With r2SCAN, we obtain for a Zn atom (neighbours O at 2.00, 2.02, 2.03 and 2.44 Å; H at 1.59 Å; nearest metal Zn at 2.85 Å; 1.59 Å from the defect) at interstitial H (charge -1; as H on metal; nearest metals Zn at 1.6 Å, In at 2.1 Å, Zn at 2.8 Å, In at 3.0 Å and Ga at 3.3 Å) in amorphous InGaZnO4 (remark: such values missed their lab check; a learned potential made the glass; usually not the lowest form at this charge) a QCC C_Q for Zn-67 of -22.0 MHz and a quadrupole asymmetry parameter η of 0.53.
Calculations on a Zn atom (bonded to 4 O; 3.48 Å from the defect) at an O vacancy holding one H (charge +1; as H on metal; the missing O was bonded to 1 In and 3 Zn; nearest metals In at 2.0 Å, Zn at 2.1 Å, Zn at 2.2 Å, Zn at 2.7 Å and Zn at 3.2 Å) in amorphous In-Ga-Zn oxide (In:Ga:Zn = 3:1:1) with HSE06 on r2SCAN geometries (remark: such values missed their lab check; a learned potential made the glass) yield a QCC C_Q for Zn-67 of 42.3 MHz.
With LAK on r2SCAN geometries, we obtain for a Zn atom (bonded to 4 O; 3.05 Å from the defect) at interstitial H (charge -1; as a hydroxyl; nearest metals In at 2.6 Å, In at 2.7 Å, In at 3.0 Å, Zn at 3.0 Å and In at 3.2 Å) in amorphous In-Ga-Zn oxide (In:Ga:Zn = 4:2:3) (remark: such values missed their lab check; a learned potential made the glass; metals trap two of the electrons, and in HSE06 such forms are almost never as stable as charge +1) a QCC C_Q for Zn-67 of -29.2 MHz.
With r2SCAN, we obtain for a Zn atom (bonded to 4 O; 2.30 Å from the defect) at an O vacancy (charge 0; the missing O was bonded to 1 In and 3 Zn; nearest metals In at 1.7 Å, Zn at 1.8 Å, Zn at 1.9 Å, Zn at 2.3 Å and Zn at 3.4 Å) in a-InZnO (In:Zn = 1:3) (remark: such values missed their lab check; a learned potential made the glass) a QCC C_Q for Zn-67 of 25.7 MHz and a quadrupole asymmetry parameter η of 0.10.
Calculations on a Zn atom (bonded to 4 O at 1.89 to 2.13 Å) in amorphous mixed oxide of indium, gallium and zinc in the atomic proportions 1:1:2 (quenched structure 3, no defects) with r2SCAN with semicore states (remark: such values missed their lab check; a learned potential made the glass) yield a QCC C_Q for Zn-67 of 25.7 MHz.
Calculations on a Zn atom (neighbours O at 2.00, 2.00, 2.02, 2.05 and 2.44 Å; nearest metal Zn at 2.90 Å; 2.25 Å from the defect) at an O vacancy (charge +2; the missing O was bonded to 2 In and 2 Zn; nearest metals Zn at 2.3 Å, In at 2.4 Å, Zn at 2.5 Å, In at 2.6 Å and Zn at 3.0 Å) in amorphous In-Ga-Zn oxide (In:Ga:Zn = 5:1:6) with r2SCAN (remark: such values missed their lab check; a learned potential made the glass; the sign means little, as η is near 1) yield a QCC C_Q for Zn-67 of -16.6 MHz and a quadrupole asymmetry parameter η of 0.91.